First-principles data

r2SCAN meta-GGA run on Mn3Cu5 (#65) finished: bulk modulus = 124 GPa
r2SCAN meta-GGA run on Sc2S3 (#70) finished: bulk modulus = 62 GPa
r²SCAN+rVV10 run on Hf2GaC (#194) finished: bulk modulus = 154 GPa
r²SCAN+rVV10 run on Ag2CdSnSe3S (Pc) finished: bulk modulus = 43 GPa
r²SCAN+U run on Ba2CoReO6 (#225) finished: bulk modulus = 141 GPa
r²SCAN+rVV10 run on ordered Ta0.75Nb0.25 (#225) finished: bulk modulus = 200 GPa
r2SCAN meta-GGA run on Ca3Nd2Ge4 (#14) finished: bulk modulus = 54 GPa
r²SCAN+U run on Li3Al2CrO6 (#12) finished: bulk modulus = 151 GPa
r2SCAN meta-GGA run on ScMnSi (#189) finished: bulk modulus = 97 GPa
r²SCAN+rVV10 run on Nd2InGa2 (#127) finished: bulk modulus = 70 GPa
r2SCAN meta-GGA run on Y4RuIn3 (#229) finished: bulk modulus = 76 GPa
r2SCAN meta-GGA run on Rb2CuSb (#63) finished: bulk modulus = 17 GPa
r²SCAN+rVV10 run on CaAgBi (#186) finished: bulk modulus = 53 GPa
r2SCAN meta-GGA run on La4BiSe3 (#166) finished: bulk modulus = 66 GPa
GGA-PBEsol run on CoGe2 (Cmce) finished: bulk modulus = 147 GPa
r2SCAN meta-GGA run on Tc2Al (I4/mmm) finished: bulk modulus = 244 GPa